{"formula": "(0001) face of hexagonal-phase La2O3 after hydroxylation, with OH at an areal density of 10.0 nm⁻²", "case": "C atom (in C7H11HfN; bonded to H, 2 C and Hf; one of 5 alike) of the adsorbed product of the step O-H* + O-Hf(C5H5)(NMe2)2* → (O)2Hf(C5H5)(NMe2)* + HNMe2 (earlier: HfCp(NMe2)3 binds at O-H and loses NMe2 as HNMe2), adsorbate coverage of 0.83 per nm²", "xc": "PBEsol ΔSCF on r²SCAN+rVV10 geometries", "remark": "its lab check passed, but had no case like this; one of several forms of this termination; the surface is metastable, as it has a lower form; the product may have lower forms; a little less sure, as it converged slowly", "C 1s binding energy (referenced to the vacuum level of the adsorbate-free surface, calibrated to one measured line) [eV]": 288.79}
{"formula": "In(CH3)3 on bare Ru(10-10)", "case": "coverage 1.09 per nm², reacted: split into InCH3 (on Ru) and 2 × CH3 (on Ru), 2 In-C bonds opened", "xc": "r²SCAN+rVV10", "change in nonlocal dispersion energy on adsorption [eV]": -0.69}
{"formula": "oxygen vacancy (V_O) close to the interface between amorphous HfO2 and amorphous Al2O3", "case": "5.0 Å from interface 1 in a-Al2O3, coordinated by 3 Al", "xc": "HISS", "remark": "one site in one model; includes a wider rearrangement of the stack; a lower state of another sort isn't counted; not converged with the cell's size; an unsure charge correction; a lower structure may be missing; the same calculation in HSE06 missed its lab check", "disproportionation energy U_eff for 2 D^q → D^(q+1) + D^(q−1), q = +1 [eV]": -0.54}
{"formula": "silicon oxycarbide (amorphous, 9 at% C, 0 at% H, model formula Si42C10O64)", "case": "reaction Si-O + HBr → Si-Br + H-O of one molecule with one Si-O bond, at one Si–O–Si linkage of 92°, 1.65 Å breaking bond selected for a low-energy saddle point, target Si bonded to 3 O and 1 C, leaving O to 2 Si", "xc": "r²SCAN+rVV10", "remark": "the glass is a bond-switching model; the highest of 2 saddles", "calculated HOMO–LUMO gap of the transition-state cell at Γ [eV]": 3.89}
{"formula": "amorphous HfO2 on amorphous SiO2", "case": "O atom (bonded to 2 Si at 1.69 to 1.71 Å and 1 Hf at 2.40 Å; 3.3 Å from the defect's centre; 1.5 Å into the amorphous SiO2 from the interface) at interstitial O (charge -2; 1.4 Å into the amorphous SiO2 from the interface) in a stack", "xc": "PBEsol ΔSCF on HSE06 geometries", "remark": "atoms' shifts narrowly missed their lab check; one small model of the interface; includes a wider rearrangement of the stack", "O 1s core-level shift relative to the same atom in the defect-free structure [eV]": -0.34, "initial-state term of ΔE_B(O 1s) relative to the same atom in the defect-free model [eV]": -0.43, "O 1s chemical shift due to final-state effects, relative to the same atom in the defect-free system [eV]": 0.09}
{"formula": "InGaZnO4 (amorphous, surface OH: 6.9 nm⁻²)", "case": "band of the antisymmetric Si-O stretch of O bonded to C and Si (mixed with the O-C stretch of CH2 bonded to C and O; skeletal bend at Si bonded to four O; one mode per cell) at the reacting site after the step O-H* + Si(OEt)4 → O-Si(OEt)3* + EtOH, computational cell 1.2 nm² in area", "xc": "r²SCAN+rVV10", "remark": "such values missed their lab check in r2SCAN+rVV10; one small patch, and a learned potential made the glass; the product may have lower forms", "harm. freq. [cm⁻¹]": 784}
{"formula": "amorphous In-Ga-Zn oxide (In:Ga:Zn = 1:3:2)", "case": "O atom (bonded to 2 Ga and 1 Zn; 2.75 Å from the defect) at an O vacancy holding one H (charge -1; as H on metal; the missing O was bonded to 2 Ga and 1 Zn; nearest metals Ga at 1.5 Å, Ga at 1.7 Å, Zn at 2.3 Å, Ga at 3.2 Å and Ga at 3.3 Å)", "xc": "HSE06 on r²SCAN geometries", "remark": "such values missed their lab check; a learned potential made the glass; metals trap two of the electrons, and in HSE06 such forms are almost never as stable as charge +1", "¹⁷O NMR quadrupolar coupling parameter C_Q [MHz]": -4.46}
{"formula": "a-Ga-Zn-O (cation ratio Ga:Zn = 5:1)", "case": "Ga atom (bonded to 4 O; 3.21 Å from the defect) at interstitial H (charge -1; as H on metal; nearest metals Ga at 1.6 Å, Zn at 1.9 Å, Ga at 3.0 Å, Ga at 3.2 Å and Ga at 3.2 Å)", "xc": "r²SCAN", "remark": "such values missed their lab check; a learned potential made the glass; usually not the lowest form at this charge", "⁷¹Ga NMR quadrupolar coupling parameter C_Q [MHz]": -11.5, "asymmetry parameter of the nuclear quadrupole interaction": 0.21}
{"formula": "a-Ga-Zn-O (cation ratio Ga:Zn = 1:5)", "case": "Zn atom (bonded to 5 O; to 4 O without the defect; 3.35 Å from the defect) at an O vacancy (charge +2; the missing O was bonded to 4 Zn; nearest metals Zn at 1.6 Å, Zn at 1.9 Å, Zn at 2.2 Å, Zn at 2.5 Å and Zn at 3.1 Å)", "xc": "LAK on r²SCAN geometries", "remark": "such values missed their lab check; a learned potential made the glass; includes a lasting rearrangement of the glass; the sign means little, as η is near 1", "C_Q(⁶⁷Zn) [MHz]": 20.4}
{"formula": "rutile GeO2", "sg": "P42/mnm", "case": "As on the Ge site paired with N on the O site (As(Ge)–N(O)), charge +1, spin 1/2, about Cs symmetry, nucleus: As with 5 O at 1.81 to 1.86 Å and 1 N at 1.88 Å, part of the defect, 1.88 Å from the atom with the most spin", "xc": "r²SCAN on HSE06 geometries", "remark": "the isotropic part lacks core polarization; in a test radical the isotropic part was over 25% off the all-electron value", "A_iso(⁷⁵As) [MHz]": -85.7, "axial hyperfine interaction parameter b for ⁷⁵As (where A∥ = a + 2b) [MHz]": -4.20}
{"formula": "interstitial hydrogen near the 4H-SiC(11-20)/SiO2 interface", "case": "6.8 Å into the 4H-SiC from interface 1, bonded to 1 C + 1 Si at charge +1, bonded to 4 Si at charge -1, Fermi level at the VBM of 4H-SiC, against H2 molecules", "xc": "r²SCAN", "remark": "one site in one model; not checked against measurements", "E^f (q = +1) [eV]": 1.03, "E^f (q = 0) [eV]": 2.98}
{"formula": "amorphous HfO2 surface at a coverage of 6.7 F atoms per nm²", "case": "surface F atom (bonded to Hf, and to Hf of the adsorbate; 2.1 Å below the adsorbate-free surface's top heavy atom; one of 2 alike) beside intact adsorbed HfCl4, adsorbate coverage of 0.84 per nm²", "xc": "r²SCAN+rVV10", "remark": "one small patch, and a learned potential made the glass; the surface is metastable, as it has a lower form; a bond of the surface opens", "bonded F–Hf distance [Å]": 2.08, "bond length between surface F and adsorbate Hf [Å]": 2.17}
{"formula": "(1-102)-oriented α-Al2O3 with a hydroxylated surface (4.1 terminal and 4.1 bridging OH sites/nm²)", "case": "band of the rock of CH3 bonded to Si (mixed with the antisymmetric Si-C stretch of CH3 bonded to Si; the 2nd highest in wavenumber of 3 such; 2 modes per cell) at the reacting site after the step O-H* + SiMe3(NMe2) → O-SiMe3* + HNMe2, computational cell 1.2 nm² in area", "xc": "r²SCAN+rVV10", "remark": "such values missed their lab check in r2SCAN+rVV10; the product may have lower forms", "intensity-weighted band centre (harmonic) [cm⁻¹]": 753, "harmonic band position after H → D exchange [cm⁻¹]": 616}
{"formula": "amorphous SiO2 with 4.1 OH per nm²", "case": "band of the Si-O stretch of OH bonded to Si (mixed with the bend of OH bonded to Si; motion of the slab's own bonds; the higher in wavenumber of 2 such; 2 modes per cell) at the reacting site before the step O-H* + (O)2MoCl3* → (O)3MoCl2* + HCl (earlier: MoCl5 binds at O-H and loses Cl as HCl, then the grafted group loses Cl as HCl to another O-H), 1.5 nm² cell", "xc": "r²SCAN+rVV10", "remark": "one small patch, and a learned potential made the glass; noisy force constants", "k_∥ (Cartesian, interatomic, along the bond) [eV/Å²]": 26.1, "contrib. of named motion to band [%]": 63}
{"formula": "RhSi", "sg": "P213", "case": "free-standing 1.3 nm diameter [111] nanowire, 84 atoms per repeat, as Rh42Si42", "xc": "PBEsol on rescaled r²SCAN geometries", "remark": "not checked against measurements; partly reconstructed from the ideal cut", "energy per atom relative to the bulk crystal at 0 K [eV/atom]": 0.550, "excess energy normalized by the nominal surface area at 0 K [J m-2]": 2.24}
{"formula": "the reaction CCHCCCHCHCC* → CHCCCHCHCC* + C* on Rh(100)", "xc": "harmonic transition-state theory on rev-vdW-DF2", "remark": "this method missed its lab check on barriers; close to its periodic image, so may depend on the cell's size", "log10 of the rate constant of the forward reaction in s⁻¹ at 200 °C": 2.4, "log10 of the rate constant of the forward reaction in s⁻¹ at 300 °C": 4.2, "log10 of the rate constant of the forward reaction in s⁻¹ at 400 °C": 5.4, "log10 k_b (s⁻¹ per site, unit coverages) at 300 °C": -1.1}
{"formula": "TiRuP", "sg": "P-62m", "xc": "RPBE", "remark": "the lattice has imaginary phonons at 295 K in one or more functionals", "lattice parameter a [Å]": 6.293, "cell parameter along the c axis [Å]": 3.6902, "measured": "a = 6.325, c = 3.542 Å (ordered Fe2P type)"}
{"formula": "diamond (C)", "case": "Be-vacancy complex (Be(C)–Vac(C)), charge -2, spin 1, about C3v symmetry, nucleus: Be with 3 C at 1.73 Å, part of the defect, 2.32 Å from the atom with the most spin", "xc": "r²SCAN on HSE06 geometries", "isotropic ⁹Be HFCC a_iso [MHz]": 8.13, "axial hyperfine constant (A∥ − a_iso)/2 of the ⁹Be nucleus [MHz]": -0.18, "C_Q(⁹Be) [MHz]": 1.09, "N↑ − N↓ in the atom's Voronoi cell [electrons]": -0.024}
{"formula": "ZrC", "sg": "Fm-3m", "case": "B(i) migration, p(B2H6) = p(H2) = 1 bar, assuming a dilute solution and no compound formation", "xc": "r²SCAN+rVV10 + harmonic transition-state theory on rescaled r²SCAN geometries and vibrations", "remark": "not checked against measurements", "base-10 logarithm of the permeability in atoms per meter per second at 100 °C": -10.7, "base-10 logarithm of the permeability in atoms per meter per second at 400 °C": 6.4, "base-10 logarithm of the permeability in atoms per meter per second at 800 °C": 14.4}
{"formula": "PSG with a cation fraction P/(P + Si) of 1/9 (model Si32P4O74)", "case": "reaction Si-O + H2S → Si-SH + H-O of one molecule with one Si-O bond, for cleavage of one 1.63 Å bond selected for a low transition-state energy, where the attacked Si has 4 O neighbors and the departing O has 2 Si neighbors, with an Si–O–Si angle of 127°", "xc": "PBE0-D3(BJ) on r²SCAN+rVV10 geometries", "remark": "barely checked against measurements; the glass is a bond-switching model; probably about 0.2 eV too low, to judge by coupled cluster on molecules", "barrier height ΔE‡ relative to the infinitely separated molecule and glass [eV]": 1.03, "E_a (from the molecule's lowest state next to the bond) [eV]": 1.38}
{"formula": "V_O–2F complex near the o-Hf0.5Zr0.5O2(100)/a-Al2O3 interface", "case": "0.7 Å into the a-Al2O3 from interface 1", "xc": "TASK", "remark": "one site in one model; a metastable level in HSE06; the glass itself may hold the carrier; the same calculation in HSE06 missed its lab check", "ε(+1/0) − E_VBM (orthorhombic Hf0.5Zr0.5O2) [eV]": 0.52}
{"formula": "TiSi2", "sg": "Cmcm", "case": "freestanding [100]-oriented nanowire, 1.36 nm in diameter,, 36 atoms per unit cell, composition Ti12Si24", "xc": "PBEsol on rescaled r²SCAN geometries", "remark": "functionals differ widely on its moments; its moments gain little, and may vanish with more k-points", "max. site magnetic moment [μ_B]": 0.06, "algebraically smallest magnetic moment on any atom (largest moment defined as positive) [μ_B]": 0.00, "signed sum of atomic magnetic moments in the 36-atom cell [μ_B]": 0.16}
{"formula": "CH3NC(CH3)NCH2(ads) on the mixed Ni–Si termination of NiSi(010) (unit cell edges b < a < c)", "xc": "detailed balance with unit sticking on RPBE//rev-vdW-DF2", "remark": "the same calculation in rev-vdW-DF2 missed its lab check on binding energies", "desorption rate constant at 200 °C, log10(k/s⁻¹)": -4.6, "desorption rate constant at 300 °C, log10(k/s⁻¹)": -0.4, "desorption rate constant at 400 °C, log10(k/s⁻¹)": 2.6}
{"formula": "(2×1)-reconstructed Si0.5Ge0.5(100) with each dimer atom capped by a single H", "case": "adsorbed product of the step Si-H* + ZrCp(NMe2)3 → Si-Zr(C5H5)(NMe2)2* + HNMe2, adsorbate coverage of 0.82 per nm²", "xc": "r²SCAN on r²SCAN+rVV10 geometries", "remark": "one random arrangement of the alloy; the product may have lower forms", "vacuum level with the adsorbate relative to that of the adsorbate-free surface [eV]": -0.84}
{"formula": "niobium incorporated substitutionally at one lattice site 2.0 Å into ferromagnetic nickel from its (111) surface", "xc": "RPBE on rescaled rev-vdW-DF2 geometries", "remark": "the same calculation in rev-vdW-DF2 missed its lab check on pure metals", "formation energy of substitutional Nb on the Ni site, referenced to solid Nb and ferromagnetic solid Ni [eV]": -0.95, "seg. energy (ref. like site at depth 4.0 Å, negative favors this site) [eV]": -0.29}
{"formula": "Hf0.5Zr0.5O2 (orthorhombic, (100) orientation) on SiO2 (amorphous)", "case": "Hf atom (bonded to 6 O at 1.94 to 2.56 Å; 2.5 Å from the defect's centre; 1.3 Å into the orthorhombic Hf0.5Zr0.5O2 from the interface) at an O vacancy (charge 0; 3.0 Å into the orthorhombic Hf0.5Zr0.5O2 from the interface) in a stack", "xc": "PBEsol ΔSCF on HSE06 geometries", "remark": "atoms' shifts narrowly missed their lab check; one small model of the interface; the alloy is an ordered stand-in; the frozen core made Hf's shifts 21% too large in test molecules", "Hf 4f core-level shift relative to the same atom in the defect-free structure [eV]": -0.60, "initial-state term of ΔE_B(Hf 4f) relative to the same atom in the defect-free model [eV]": -0.24, "Hf 4f chemical shift due to final-state effects, relative to the same atom in the defect-free system [eV]": -0.36}
{"formula": "insertion channel of the gas-phase SiCl2 + RuOF4 reaction leading to RuO(SiCl2F)F3", "xc": "r²SCAN-D4 on a saddle from the learned potential OrbMol-v2", "remark": "not checked against measurements; DFT didn't confirm this saddle", "electronic energy change from the separated reactants to the transition structure on the singlet potential energy surface [kJ mol⁻¹]": -11.7}
{"formula": "F-for-O substitution in amorphous Ga-Zn oxide with 1 Ga to every 1 Zn", "case": "site: O, original bonds: O–Ga 1.86 Å, O–Ga 1.87 Å, O–Zn 1.93 Å", "xc": "HISS", "remark": "a learned potential made the glass; not checked against measurements; one site in one model; includes a lasting rearrangement of the glass", "trap depth E_c − E_t (+/-) [eV]": 0.28}
{"formula": "short-circuited Rh/o-Hf0.5Zr0.5O2/Rh heterostructure (polar Pca2_1 phase, all layers (111)-oriented)", "case": "6 cation planes thick, ordered alloy, fcc Rh strained to fit the film, abrupt single-domain model, polarization counted from cubic fluorite, with 1/2 O added for each outermost cation at its top interface, polarized away from the top interface", "xc": "LDA on r²SCAN+rVV10 geometries", "remark": "not checked against measurements", "out-of-plane electric field E_film (negative if opposed to the polarization P) [MV/cm]": -2.5}
{"formula": "Y,H-codoped polar orthorhombic ZrO2 (Pca2₁) with Y on 6.25% of cation sites and H on 3.12% of anion sites", "case": "no applied stress, one quasirandom Zr30Y2O62H2 supercell, single-domain homogeneous reversal, Pbcm-mediated, O crossing from one side of the cation planes to the other", "xc": "r²SCAN", "remark": "not checked against measurements", "energy barrier for polarization reversal [meV per formula unit]": 137.5, "reaction energy of polarization switching, E_final − E_initial, without dopant rearrangement [meV per formula unit]": 0.0, "spontaneous polarization P_s (half the switched charge along c) [μC cm⁻²]": 66.9}
{"formula": "a regular Si-Si bond with added 2 H near the interface of SiO2 on Si0.75Ge0.25(001) strained to Si", "case": "1.6 Å into the Si0.75Ge0.25 from interface 1", "xc": "HSE", "remark": "one site in one model; the defect moves or rebonds away from this site; its depth differs with its charge; this method missed its lab check", "isotropic 73Ge hyperfine splitting constant of the atom bearing the most spin density, in the +1 charge state [MHz]": -125.8}
{"formula": "orthorhombic Sb2Se3", "case": "interstitial O (O(i))", "xc": "DD-RSH-CAM", "distance between O and its nearest neighbor Se in the +2 charge state [Å]": 1.79, "distance between O and its nearest neighbor Se in the 0 charge state [Å]": 1.76, "distance between O and its nearest neighbor Sb in the -2 charge state [Å]": 2.07}